{"compound": "non-crystalline Ga-Zn oxide of metal composition Ga:Zn = 1:5", "system": "Zn atom (bonded to 4 O; 3.18 Å from the defect) at interstitial H (charge -1; as H on metal; nearest metals Zn at 1.6 Å, Ga at 2.6 Å, Zn at 2.7 Å, Zn at 3.0 Å and Ga at 3.0 Å)", "method": "r²SCAN", "remark": "such values missed their lab check; a learned potential made the glass; usually not the lowest form at this charge; includes a lasting rearrangement of the glass", "quadrupole coupling C_Q of ⁶⁷Zn [MHz]": 14.1, "field-gradient asymmetry η": 0.05}
{"compound": "non-crystalline Ga-Zn oxide of metal composition Ga:Zn = 1:2", "system": "Zn atom (bonded to 4 O; 3.25 Å from the defect) at an O vacancy holding one H (charge +1; as H on metal; the missing O was bonded to 1 Ga and 3 Zn; nearest metals Zn at 1.7 Å, Zn at 2.3 Å, Zn at 2.5 Å, Zn at 2.6 Å and Ga at 3.3 Å)", "method": "LAK on r2SCAN geometries", "remark": "such values missed their lab check; a learned potential made the glass; includes a lasting rearrangement of the glass", "quadrupole coupling C_Q of ⁶⁷Zn [MHz]": -14.1}
{"compound": "non-crystalline In-Zn oxide of metal composition In:Zn = 1:2", "system": "Zn atom (bonded to 4 O; 3.97 Å from the defect) at an O vacancy holding one H (charge +1; as H on metal; the missing O was bonded to 2 In and 1 Zn; nearest metals Zn at 1.8 Å, In at 2.0 Å, In at 2.3 Å, In at 3.2 Å and Zn at 3.5 Å)", "method": "r²SCAN", "remark": "such values missed their lab check; a learned potential made the glass", "quadrupole coupling C_Q of ⁶⁷Zn [MHz]": 32.4, "field-gradient asymmetry η": 0.38}
{"compound": "amorphous phase of In-Ga-Zn-O with 1:2:1 cation stoichiometry", "system": "Zn atom (bonded to 4 O; 3.85 Å from the defect) at interstitial H (charge -1; as H on metal; nearest metals Ga at 1.5 Å, Ga at 2.6 Å, Ga at 2.8 Å, Ga at 3.4 Å and Zn at 3.4 Å)", "method": "LAK on r2SCAN geometries", "remark": "such values missed their lab check; a learned potential made the glass; usually not the lowest form at this charge; includes a lasting rearrangement of the glass", "quadrupole coupling C_Q of ⁶⁷Zn [MHz]": 35.8}
{"compound": "amorphous phase of In-Ga-Zn-O with 1:3:6 cation stoichiometry", "system": "Zn atom (bonded to 4 O; 2.61 Å from the defect) at interstitial H (charge +1; as a hydroxyl; nearest metals Zn at 2.4 Å, Zn at 2.4 Å, Zn at 2.5 Å, Ga at 2.6 Å and Zn at 2.6 Å)", "method": "LAK on r2SCAN geometries", "remark": "such values missed their lab check; a learned potential made the glass; the sign means little, as η is near 1", "quadrupole coupling C_Q of ⁶⁷Zn [MHz]": 22.2}
{"compound": "amorphous phase of In-Ga-Zn-O with 2:1:3 cation stoichiometry", "system": "Zn atom (bonded to 4 O; 3.03 Å from the defect) at interstitial H (charge -1; as H on metal; nearest metals Zn at 1.7 Å, In at 1.8 Å, Zn at 2.7 Å, Zn at 2.8 Å and Zn at 3.0 Å)", "method": "r²SCAN", "remark": "such values missed their lab check; a learned potential made the glass; usually not the lowest form at this charge; includes a lasting rearrangement of the glass; the sign means little, as η is near 1", "quadrupole coupling C_Q of ⁶⁷Zn [MHz]": 16.9, "field-gradient asymmetry η": 0.91}
{"compound": "amorphous In-Zn oxide (In:Zn = 1:3)", "system": "Zn atom (bonded to 4 O at 1.89 to 2.07 Å), defect-free, quenched sample 5", "method": "LAK on r2SCAN geometries", "remark": "such values missed their lab check; a learned potential made the glass; the sign means little, as η is near 1", "quadrupole coupling C_Q of ⁶⁷Zn [MHz]": 19.7}
{"compound": "non-crystalline In-Zn oxide of metal composition In:Zn = 1:5", "system": "Zn atom (bonded to 4 O; 3.52 Å from the defect) at interstitial H (charge +1; as a hydroxyl; nearest metals Zn at 2.4 Å, Zn at 2.5 Å, Zn at 2.5 Å, Zn at 2.6 Å and In at 2.7 Å)", "method": "LAK on r2SCAN geometries", "remark": "such values missed their lab check; a learned potential made the glass", "quadrupole coupling C_Q of ⁶⁷Zn [MHz]": 26.0}
{"compound": "amorphous In-Ga-Zn oxide (In:Ga:Zn = 5:1:6)", "system": "Zn atom (bonded to 4 O at 1.93 to 2.03 Å), defect-free, quenched sample 7", "method": "r2SCAN with semicore states", "remark": "such values missed their lab check; a learned potential made the glass", "quadrupole coupling C_Q of ⁶⁷Zn [MHz]": 23.8}
{"compound": "non-crystalline Ga-Zn oxide of metal composition Ga:Zn = 2:1", "system": "Zn atom (bonded to 4 O; 2.93 Å from the defect) at an O vacancy holding one H (charge +1; as H on metal; the missing O was bonded to 3 Ga; nearest metals Ga at 1.7 Å, Ga at 2.1 Å, Ga at 3.0 Å, Ga at 3.0 Å and Zn at 3.1 Å)", "method": "LAK on r2SCAN geometries", "remark": "such values missed their lab check; a learned potential made the glass", "quadrupole coupling C_Q of ⁶⁷Zn [MHz]": -32.8}
{"compound": "amorphous phase of In-Ga-Zn-O with 1:1:4 cation stoichiometry", "system": "Zn atom (bonded to 4 O; 2.19 Å from the defect) at an O vacancy (charge +2; the missing O was bonded to 4 Zn; nearest metals Zn at 1.9 Å, Zn at 2.0 Å, Zn at 2.2 Å, Zn at 2.5 Å and Zn at 3.4 Å)", "method": "LAK on r2SCAN geometries", "remark": "such values missed their lab check; a learned potential made the glass; includes a lasting rearrangement of the glass", "quadrupole coupling C_Q of ⁶⁷Zn [MHz]": 31.7}
{"compound": "amorphous In-Zn oxide (In:Zn = 2:1)", "system": "Zn atom (bonded to 4 O at 1.94 to 2.10 Å), defect-free, quenched sample 3", "method": "r2SCAN with semicore states", "remark": "such values missed their lab check; a learned potential made the glass", "quadrupole coupling C_Q of ⁶⁷Zn [MHz]": 43.3}